wurtzite AlN (space group P63mc), C on N's site next to Sc on Al's site, charge 0, spin 1/2, about C3v symmetry, nucleus: Sc with 3 N at 2.04 to 2.05 Å and 1 C at 2.12 Å, part of the defect, 2.12 Å from the atom with the most spin / HSE (remark: transition-metal guests' couplings missed their lab check) / smallest-magnitude principal value of the ⁴⁵Sc hyperfine tensor 266 MHz / ⁴⁵Sc A-tensor principal component of intermediate magnitude 266 MHz / largest-magnitude principal ⁴⁵Sc HFCC 363 MHz / core-polarisation contribution to A_iso(⁴⁵Sc) -15.6 MHz
ordered Hf0.5Zr0.5O2 (space group Pc, monoclinic), C–Sc complex (CO–ScHf), polar orthorhombic phase, Hf and Zr in alternate (001) planes, charge 0, spin 1/2, on the O site with 2 Hf and 1 Zr at a mean 2.11 Å, about C1 symmetry, nucleus: Sc with 6 O at 2.03 to 2.28 Å and 1 C at 2.26 Å, part of the defect, 2.26 Å from the atom with the most spin / HSE (remark: transition-metal guests' couplings missed their lab check; this charge is never the stable one) / smallest-magnitude principal value of the ⁴⁵Sc hyperfine tensor -2.56 MHz / ⁴⁵Sc A-tensor principal component of intermediate magnitude -10.6 MHz / largest-magnitude principal ⁴⁵Sc HFCC -12.6 MHz / core-polarisation contribution to A_iso(⁴⁵Sc) -1.03 MHz
HfO2 (space group Pca21), Al on Hf's site next to Sc on Hf's site, charge -1, spin 1/2, about C1 symmetry, nucleus: Sc with 7 O at 2.04 to 2.57 Å, part of the defect, 2.57 Å from the atom with the most spin / HSE (remark: transition-metal guests' couplings missed their lab check; this charge is never the stable one; the electron may be partly the host's own) / smallest-magnitude principal value of the ⁴⁵Sc hyperfine tensor -2.23 MHz / ⁴⁵Sc A-tensor principal component of intermediate magnitude -5.96 MHz / largest-magnitude principal ⁴⁵Sc HFCC -6.08 MHz / core-polarisation contribution to A_iso(⁴⁵Sc) 0.31 MHz
4H-silicon carbide (space group P63mc, hexagonal), B–Sc complex (BSi–ScSi), 4H polytype, charge -1, spin 1/2, on the hexagonal site of Si and the quasi-cubic site of Si, about Cs symmetry, nucleus: Sc with 5 C at 2.09 to 2.81 Å, part of the defect, 2.15 Å from the atom with the most spin / HSE (remark: transition-metal guests' couplings missed their lab check) / smallest-magnitude principal value of the ⁴⁵Sc hyperfine tensor 69.5 MHz / ⁴⁵Sc A-tensor principal component of intermediate magnitude 72.1 MHz / largest-magnitude principal ⁴⁵Sc HFCC 166 MHz / core-polarisation contribution to A_iso(⁴⁵Sc) -15.2 MHz